{"compound": "orthorhombic SrZrSe3", "space_group": "Pnma", "method": "r²SCAN", "lattice thermal conductivity along the most conductive direction at 300 K (BTE, r2SCAN) [W/m-K]": 2.47}
{"compound": "(0 0 1)-oriented tetragonal Y4ZrN5 surface", "space_group": "I4/m", "method": "r²SCAN", "vacuum work function [eV]": 1.80}